VTa5CN2 (P3m1, trigonal); GGA-PBEsol; theoretical VBM–CBM gap: 0.00 eV
Pt2Mo (Immm, orthorhombic); OFR2; theoretical VBM–CBM gap: 0.00 eV